DFT results

Crystal, Symmetry, Case, Theory, d_max from Hf to its first coordination shell [Å], out-of-plane strain normal to (001) [%]
monoclinic Sn3HfO8, P2/m, -1.2% biaxial strain in the (001) plane, PBEsol, 2.079, 1.588